A15 V$_{3}$Si in Pm$\bar{3}$n by r2SCAN+SOC -> theoretical E$_{g}$ 0.0 eV; vs measured: band gap 0 eV (a metal, no gap)
Sc$_{4}$AuCu$_{2}$Cd in R$\bar{3}$m by SevenNet-0 (machine-learned potential) -> elastic stiffness c44 10.67 GPa, highest Gamma-point phonon wavenumber of the calculated cell 183.1 cm⁻¹, polycrystalline Poisson's ratio ν (Hill average) 0.433, polycrystalline longitudinal sound velocity 3.900 km/s, polycrystalline shear wave velocity 1.339 km/s, Debye temperature Θ$_{D}$ from the average sound velocity 169.2 K